First-principles data

## CsAgAsCl6 (C2), +1% uniaxial strain along [001]
WC results
remark: doubtful: the average over energy may be far from the value at the Fermi level itself, and can even change the other way
near-Fermi-level density of states (DOS, window half-width ≈ 0.2 eV): 0.581 states/eV per atom

## In5NP2As2 (R3m), at 4 GPa
PET-MAD-S 1.6+D3(BJ) (machine-learned potential) results
remark: without LO-TO splitting
maximum zone-center phonon frequency (no LO-TO splitting): 549 cm^-1

## stannite Cu2ZnGeSe4 (I-42m)
r2SCAN-L results
near-Fermi-level density of states (DOS, window half-width ≈ 0.4 eV): 0.128 states/eV per atom

## Mn3Ge (I4/mmm)
GGA-PBEsol results
remark: not the ground state
lowest q = 0 optical phonon frequency ν_opt (minus sign if imaginary): 217.6 cm^-1